Within PBEsol, the band of the O-H stretch of OH bonded to Ga (one mode per cell) at the reacting site after the step O-H* + O-AlMe2* → (O)2AlMe* + CH4 (earlier: AlMe3 monomer binds at O-H and loses Me as CH4) on amorphous InGaZnO4 surface model (OH coverage = 6.9 nm⁻²) (cell area 1.2 nm²) (remark: not checked against measurements; one small patch, and a learned potential made the glass; another conformer than in r2SCAN+rVV10; the product may have lower forms; rough, from few k-points) is found to have an integrated IR absorption intensity per cell, summed over both in-plane polarisations of 16 km/mol.
The band of the bend of CH bonded to two C and Co (the 2nd highest in wavenumber of 6 such; one mode per cell) at the reacting site after the step CoCp(CO)2 → Co(C5H5)(CO)* + CO* on bare Mo(110) (1.1 nm² cell) was studied in PBEsol (remark: not checked against measurements; the product may have lower forms), where its out-of-plane IR intensity per cell equals 0.0 km/mol.
The band of the Si-O stretch of OH bonded to Si (mixed with the motion of the slab's own bonds; bend of OH bonded to Si; 2 modes per cell) at the reacting site before the step O-SiMe3* + InMe3 → O-InMe2* + SiMe4 (earlier: SiMe3(NMe2) binds at O-H and loses NMe2 as HNMe2) on hydroxylated α-cristobalite SiO2(101) (single silanols, 4.9 OH/nm²) (cell area 1.6 nm²) was studied in rev-vdW-DF2 (remark: not checked against measurements), where its out-of-plane IR intensity per cell equals 2.6 km/mol.
Within PBEsol, the band of the Hf-O stretch of OH bonded to Ga and Hf (mixed with the Ga-O stretch of OH bonded to Ga and Hf; one mode per cell) at the reacting site after the step O-H* + GaEt3 → O-GaEt2* + C2H6 on hydroxylated (-111) face of monoclinic-phase HfO2 with singly coordinated OH at 2.3 nm⁻² and bridging OH at 2.3 nm⁻² (cell area 1.3 nm²) (remark: not checked against measurements; the product may have lower forms; less sure, as it couples to atoms that were held; rough, from few k-points) is found to have an integrated IR absorption intensity per cell, summed over both in-plane polarisations of 23 km/mol.